Computed values

Crystal; Symmetry; System; Theory; Remark; Result
cubic intermetallic SrPb₃; Pm3̄m; r2SCAN structure; r2SCAN+SOC + Boltzmann transport with a constant mean free path; "the same calculation in r2SCAN missed its lab check; the lattice has imaginary phonons at 295 K in one or more functionals"; "apparent carrier concentration from the magnitude of the mean Hall coefficient at 295 K 0.306 ×10²² cm⁻³; μ_Hall/ℓ (T = 295 K, MFP ℓ in nm) 6.72 cm²/(V s)"
α-cristobalite SiO₂(101) surface with 2.4 OSi(CH3)3 and 2.4 OH groups per nm²; -; reacted SiF4 (split into CH3F3Si (with CH3 from the slab, with no bond to the surface) and F (on Si)), coverage 0.61 per nm²; r2SCAN on r2SCAN+rVV10 geometries; "one of several forms of this termination; other products may be lower"; adsorption-induced vacuum level shift ΔE_vac (relative to the surface without adsorbate) 0.17 eV
rhombohedral zinc indium gallium oxide ZnInGaO₄; R3m; calcium replacing gallium, ordered model, charge -1; HSE; its small supercell probably lowers the symmetry; "distance between Ca and its 3 nearest O neighbours 2.15 Å; Ca–O bond-stretching force constant (3 nearest O neighbours) 7.7 eV/Å²; interatomic distance r(Ca–O) to the 4th closest O atom 2.19 Å; bond-stretching force constant k between Ca and its 4th closest O atom 5.7 eV/Å²; interatomic distance r(Ca–O) to the 5th closest O atom 2.24 Å; bond-stretching force constant k between Ca and its 5th closest O atom 4.6 eV/Å²"
a-In-Ga-O (cation ratio In:Ga = 1:1); -; Ga atom (bonded to 4 O at 1.83 to 1.91 Å), defect-free, quenched sample 1; HSE06 on r2SCAN geometries; "such values missed their lab check; a learned potential made the glass"; C_Q(⁷¹Ga) 36.4 MHz